[PBEsol] Zn2SnO4 [Pbam, #55], +1% (001) biaxial strain: volume per atom = 11.8 Å³ per atom
[PBE] GaInPSb [Pmm2, #25], -2% (001) biaxial strain: lowest zone-centre optic mode frequency (negative when imaginary) = 50.26 cm-1
[r2SCAN] Al3InN4 [Pm-3m, #221], P = 3 GPa (remark: doubtful): direction-averaged hole mass mh (harmonic mean) = 0.414 m_0
[PBEsol] AlBSF4 [F-43m, #216] (remark: doubtful): density of states within about 0.2 eV of the Fermi energy = 0.054 states/eV per atom
[r2SCAN] Cd4HgTe5 [Imm2, #44], +0.5% axial strain in the [100] direction: lattice parameter along the a axis = 4.667 angstrom, lattice constant b = 23.20 angstrom, unit cell dimension c = 6.534 angstrom, mass density = 6.047 g/cm3, average nearest-neighbor distance = 2.841 angstrom, shortest bond length from Cd to its first coordination sphere = 2.839 angstrom
[optB88-vdW] W2Se3S [Cm], +2.4% biaxial strain in the (001) plane: calculated smallest direct gap = 1.337 eV
[r2SCAN] MoN [P63/mmc, #194]: total DOS at the Fermi energy = 0.338 states/eV per atom
[r²SCAN+D3(BJ)] HfPtSe4 [C2/m, #12], -1.6% (100) biaxial strain: E_strain = 5.096 meV per atom, average in-plane stress (σxx + σyy)/2 (tensile > 0) = -2.119 GPa
[PBEsol] Li4Fe3CoO8 [R-3m, #166], +1% axial strain in the [0001] direction: lattice parameter along the a axis = 5.760 angstrom, unit cell dimension c = 14.54 angstrom, mass density = 4.556 g/cm3, average nearest-neighbor distance = 2.002 angstrom, shortest bond length from Co to its first coordination sphere = 1.937 angstrom, longest Co–neighbour distance in the first coordination sphere = 1.937 angstrom
[PBE+D3(BJ)] Sc2Se2Te [R3m, #160], -0.5% (0001) biaxial strain (remark: without LO-TO splitting): highest-frequency Γ mode without LO–TO splitting = 281 cm-1
[Stillinger-Weber (force field)] Zn4SSe2Te [P3m1, #156] (remark: without LO-TO splitting): highest-frequency Γ mode without LO–TO splitting = 424 cm-1
[rigid-ion Morse (force field)] BaCaZr2O6 [Pmm2, #25] (remark: without LO-TO splitting): highest-frequency Γ mode without LO–TO splitting = 898 cm-1